monoclinic ScTeSe4 [C2/m, No. 12] by the Boltzmann equation for a metal (r2SCAN, scaled by Ziman's formula, with PBEsol's spin-orbit correction) -> Ziman resistivity ρe-ph at T = 77 K (r²SCAN plus SOC correction, if any) 22.15 μΩ-cm
Bi6WO12 [R-3], temperature: 900, bands: hse06, carriers: electrons, doping: 19 by AMSET without the carriers' screening of phonons (r2SCAN's bands fitted to HSE06's, without spin-orbit coupling) -> n-type carrier mobility at 900 K computed with AMSET 2 cm² V⁻¹ s⁻¹, electron drift mobility along the second-best axis at T = 900 K from AMSET 2 cm² V⁻¹ s⁻¹, polar optical phonon (POP) fraction of intrinsic electron scattering at 900 K 99 %, 1/τ_POP (electrons, pure crystal, 900 K) 783.6 per ps, electron drift mobility μ computed using AMSET at a carrier density of 10¹⁹ cm⁻³ and 900 K 2 cm² V⁻¹ s⁻¹, n-type electrical conductivity from AMSET at a carrier density of 10¹⁹ cm⁻³ and T = 900 K 2 S/cm
monoclinic AlNiO2 [P21/m, No. 11] by r2SCAN+U -> magnetization M 0.00 μ_B/atom
cubic PtSi2 [Fm-3m, No. 225] by r²SCAN -> spin polarization of the current (negative for minority spin) 0.00 %, ħω_p (minimum over directions) 5.13 eV, highest Drude plasma frequency along any direction 5.13 eV, ρ0λ 16.2 10⁻¹⁶ Ω m², resistivity × electron MFP, best axis 16.2 10⁻¹⁶ Ω m², ρλ figure of merit along the least favorable axis 16.2 10⁻¹⁶ Ω m²
orthorhombic UBiBaKO7 [Imma, No. 74] by HSE -> theoretical band gap 2.67 eV
orthorhombic AuPd2Ba2 [Cmce, No. 64] by GGA-PBEsol -> modulus of rigidity (G) 18 GPa, E-modulus 48 GPa
monoclinic ThCN [C2/m, No. 12], gap: G0W0, wavelength: 193, period: 100, width: 30, height: 150 by Meep, on r2SCAN with the gap of G0W0@r2SCAN -> WGP extinction ratio at λ = 193 nm 29.1 dB, wire-grid pass-axis transmission (193 nm) 27 %
tetragonal NH4MgF3 [P-4m2, No. 115] by rev-vdW-DF2 -> magnetization M 0.00 μ_B/atom
tetragonal In3CuPd2Ti3Li2 [I-4m2, No. 119], (112) surface by r²SCAN -> surface energy γ 1.47 J/m^2
α-KrF2 [I4/mmm], element: F, hole: whole by r2SCAN, with a whole hole -> F K-edge E0 (first inflection, FCH) 682.0 eV, full-core-hole first-peak position in F 1s XAS 682.4 eV, cross-section σ at the first fluorine K-edge NEXAFS peak with a full 1s hole 0.844 Mb, position of the fluorine K-edge absorption maximum in the full core-hole (FCH) approximation 682.4 eV
TlOsOBr4 [C2/m] by r2SCAN+rVV10 -> theoretical band gap 0.00 eV
orthorhombic Pt4TaHf [Amm2, No. 38] by r2SCAN, with independent particles -> k_film(365 nm) 2.88, refractive index n of the film at 365 nm 4.30
monazite-type CaSO4 [P21/c] by r2SCAN+rVV10 -> heat of formation -2.42 eV per atom [experiment: CaSO4 (orthorhombic, Cmcm): formation enthalpy -2.4772 eV/atom (298 K)]
orthorhombic Be2NiCo [Pmc21, No. 26], (012) surface by r²SCAN -> surface energy γ 2.52 J/m^2
orthorhombic palladium(IV) oxide [Pnma, No. 62], wavelength: 248 by HSE06 with independent particles -> optical absorption coefficient at 248 nm (HSE06 bands) 135.13 per μm, HSE06 high-frequency dielectric constant in the independent-particle approximation 8.66
NaCu7Ti2Se8 [F-43m], temperature: 300, bands: hse06, carriers: electrons, doping: 19 by strained cells' levels (r2SCAN, without spin-orbit coupling) -> CBM deformation potential E_def 2.1 eV
HfZrCl8 [P2] by r2SCAN+rVV10 -> largest longitudinal-mode acousto-optic figure of merit 98.67 10⁻¹⁵ s³/kg, Brillouin figure (n⁷p²/ρv)_max 770 10⁻⁹ m² s/kg, pressure derivative of the average refractive index (dn/dP) 68.55 10⁻³ per GPa, max. stress optical coefficient (SOC) 28.58 per TPa
YScSnSe4 [R3m] by Meep, on r2SCAN+rVV10 with the gap of HSE06 -> wire-grid polarisation extinction ratio for 365 nm light 46.5 dB, wire-grid polarizer transmittance at 365 nm 56 %
triclinic ordered Mg0.25Hg0.75As4 [P1, No. 1], temperature: 600, bands: hse06, carriers: holes, doping: 19 by phonons at Γ and the response to a field (r2SCAN) -> total (electronic + ionic) dielectric constant passed to AMSET 19.3, effective polar phonon energy 9 meV
orthorhombic TeSeO4 [Pmc21, No. 26] by G0W0 with the Bethe-Salpeter equation (from r2SCAN) -> theoretical G0W0+BSE optical gap 4.20 eV, energy of the lowest-lying direct excitonic state at the G₀W₀+BSE level 4.25 eV, theoretical Eb of the optical-gap exciton 0.46 eV
InGe2P [Pmn21], (100) surface by r2SCAN+rVV10 -> surface energy γ 1.02 J/m^2
rhombohedral UMnPb2O6 [R3, No. 146] by r2SCAN+U -> theoretical band gap 0.94 eV
CoBe4 [I4/m], spin-orbit: if heavy by r²SCAN -> electron-phonon-coupling-weighted log-average phonon energy 33.2 meV, clean-limit London penetration depth (r2SCAN, with any spin-orbit correction) 53 nm, clean-limit coherence length (r2SCAN, with any SOC correction) 323 nm, relative width of the superconducting gap distribution on the Fermi surface in r2SCAN, with any spin-orbit coupling correction 74 %, λ⟨ω²⟩ (r2SCAN, with any SOC correction) 913 meV²
monoclinic Lu2CaO4 [P2/m, No. 10] by HSE06, of the electrons alone, at long wavelengths -> birefringence 0.136, n 1.831
CuAl3SiAs4Te [P1] by r²SCAN -> ρ 4.34 g/cc, energy relative to competing phases 38 meV per atom, cohesive energy 3.70 eV per atom
rhombohedral CaHfB2O6 [R-3, No. 148], (10-14) surface by r²SCAN -> surface energy γ 0.98 J/m^2
Cs2Sn5Si3B16N16F24 [P1] by HSE -> theoretical minimum direct band gap 5.35 eV, theoretical band-gap energy (incl. SOC) 5.18 eV, ρ 2.83 g/cc, energy relative to competing phases 26 meV per atom
rhombohedral Al2CaSb2 [R-3m, No. 166], (10-14) surface by r2SCAN+rVV10 -> surface energy γ 0.58 J/m^2
orthorhombic GaInSrO4 [Pnma, No. 62] by r²SCAN -> Fröhlich coupling constant for electrons 1.30, large electron polaron binding energy 89.9 meV, electron large-polaron effective mass 0.360 m₀, hole Fröhlich coupling constant α 4.72, large-polaron binding energy Ep (holes) 345.9 meV, average LO phonon energy 68 meV
K3TmO3 [C2/m] by HSE -> ρ 3.71 g/cc, energy relative to competing phases 73 meV per atom
orthorhombic SnIn2ZnP4 [Pmn21, No. 31], temperature: 300 by r2SCAN+rVV10 -> c-axis lattice thermal conductivity at 300 K from the Boltzmann transport equation with r2SCAN 34.64 W m⁻¹ K⁻¹
orthorhombic GeSi2As3 [Cmc21, No. 36] by r2SCAN+rVV10 -> volume 23.2 Å3/atom